DFT results

Au₂CdSiSe₃Te (space group Cm, monoclinic) by CAM-B3LYP → calculated lowest direct bandgap 3.115 eV
NaAl₂S₃I (space group Cm, monoclinic), (001)-plane biaxial strain: -2.25% by DFT (PBEsol) → calculated lowest direct bandgap 2.439 eV
barium oxide (space group P6₃/mmc, hexagonal), initially wurtzite by DFT (LDA) → calculated lowest direct bandgap 2.010 eV; vs experiment: BaO (NaCl type, Fm-3m): smallest direct gap = 3.98 eV (single crystal, 2 K, direct gap at X point)
cadmium silicon phosphide (space group I4̄2d, tetragonal), (100) plane strained biaxially by +2%, remaining dimensions unchanged by hybrid DFT (HSE06) → calculated lowest direct bandgap 2.137 eV; vs experiment: unstrained CdSiP2 (chalcopyrite, I-42d): smallest direct gap = 2.75 eV (300 K, A, B, C transitions unresolved, electroreflectance)
CaMgTe₂ (space group R3̄m, rhombohedral), (0001)-plane biaxial strain: -3.6% by hybrid DFT (HSE06) → calculated lowest direct bandgap 3.012 eV
Ra₂MgCaSe₄ (space group P2/m, monoclinic), with the lattice vectors of Ba₂MgCaSe₄ by M06-SX → calculated lowest direct bandgap 2.661 eV
ordered AlSb₀.₆As₀.₄ (space group Cm, monoclinic), (001)-plane biaxial strain: +0.75% by hybrid DFT (HSE06) → calculated lowest direct bandgap 1.998 eV, E_strain 1.063 meV per atom, average in-plane normal stress (+ tensile, − compressive) 0.846 GPa
ordered GaTe₀.₅S₀.₅ (space group P6₃mc, hexagonal), (0001)-plane biaxial strain: +0.8% by HSE06+D3 → calculated lowest direct bandgap 1.499 eV, E_strain 1.418 meV per atom, average in-plane normal stress (+ tensile, − compressive) 0.809 GPa
tetragonal lead titanate by HLE16 → calculated lowest direct bandgap 2.480 eV
SrAlGaB₂O₇ (space group R3, rhombohedral), (0001)-plane biaxial strain: +1.5% by hybrid DFT (HSE06) → calculated lowest direct bandgap 6.062 eV, E_strain 3.731 meV per atom, average in-plane normal stress (+ tensile, − compressive) 2.783 GPa
MgZn3S2Se2 (space group R-3m) by hybrid DFT (HSE06) → calculated lowest direct bandgap 0.897 eV
Zr₃TeSe₅ (space group P31m, trigonal) by HSE06+D3(BJ) → calculated lowest direct bandgap 1.308 eV